Computed values

r2SCAN+U+rVV10 run on InCoTeO5 in P21/c, no. 14 finished: volumetric mass density = 6.72 g cm⁻³, ΔE vs. competing phases = 73 meV/atom
r²SCAN run on FeGa2Ge (iron gallium germanide) in P21/c, no. 14 finished: V/N = 15.6 A^3/atom
r2SCAN+rVV10 run on MoCsO3F (110) in I-42m, no. 121 finished: E_surf = 0.60 J/m^2
r²SCAN run on AuPdZrYBa in P4/nmm, no. 129 finished: formation energy per atom = -0.60 eV per atom